DFT results

rev-vdW-DF2 run on NiC2N2SeS (Cm), spins up-up-down (remark: doubtful) finished: energy relative to the FM-initialized state = 5.731 meV per Ni atom
DFT (PBEsol) run on zinc nickel oxide (ZnNiO2) (R3m), spins up-up-down-down (remark: doubtful) finished: energy relative to the FM-initialized state = 94.01 meV per Ni atom